According to PBEsol ΔSCF on r²SCAN+rVV10 geometries, a Ga atom (in C2H6GaO; bonded to C and O, and to 2 O of the surface) of the adsorbed product of the step O-GaEt2* + H2O → O-GaEt(OH)* + C2H6 (earlier: GaEt3 binds at O-H and loses Et as C2H6) on amorphous InGaZnO4 surface at a coverage of 6.9 OH per nm² (surface coverage 0.86 nm⁻²) (remark: its lab check passed, but had no case like this; one small patch, and a learned potential made the glass; the surface is metastable, as it has a lower form; its calibration, in a metal, may not carry over; the product may have lower forms) has a Ga 2p3/2 core-level binding energy (CLBE, from the surface's pre-adsorption vacuum level, aligned to one measured peak) of 1122.15 eV.

At the r²SCAN ΔSCF on r²SCAN+rVV10 geometries level, a surface Ga atom (bonded to 3 As, and to Cl of the adsorbate; 0.3 Å below the adsorbate-free surface's top heavy atom) beside the adsorbed product of the step MoO2Cl2 → MoO2Cl* + Cl* on bare GaAs(110) surface (surface coverage 0.74 nm⁻²) (remark: its lab check passed, but had no case like this; its calibration, in a metal, may not carry over; the product may have lower forms) shows a Ga 2p3/2 core-level binding energy (CLBE, from the surface's pre-adsorption vacuum level, aligned to one measured peak) of 1122.05 eV.